{"formula": "Ta₃Ba₂RbO₁₀", "sg": "P4/mmm, no. 123", "xc": "r2SCAN+rVV10", "enthalpy of formation [eV/atom]": -3.21}
{"formula": "FeTlO₂", "sg": "P1, no. 1", "xc": "DFT-r2SCAN", "enthalpy of formation [eV/atom]": -1.27}